Computed values

crystal	symmetry	functional	formation energy from the elements [eV/atom]
Sr2YSbO6	P21/c	DFT (r2SCAN)	-2.94
Cu2 Se2 Si1 Te2 Zn1	C2	hybrid DFT (HSE06)	-0.42
CrV2Te4 (chromium vanadium telluride)	Cm	r²SCAN+rVV10	-0.55
Mn3As (manganese arsenide)	Cmcm	DFT (r2SCAN)	-0.12
S1 Si1 Te1	P21/c	r²SCANh	-0.43
K2Ni12As7	P-6	DFT (r2SCAN)	-0.27
Ta2Ru intermetallic	I4/mmm	DFT (r2SCAN)	-0.34
CsMgP (cesium magnesium phosphide)	P4/nmm	vdW-DF-cx	-0.71
Ta3GaSi	Cmmm	DFT (r2SCAN)	-0.52
Sc5O2 (scandium oxide)	C2/c	DFT (r2SCAN)	-1.79
ScPd5Te	P4/mmm	DFT (r2SCAN)	-0.64
defect chalcopyrite CdIn2Te4	-	r²SCAN+rVV10	-0.47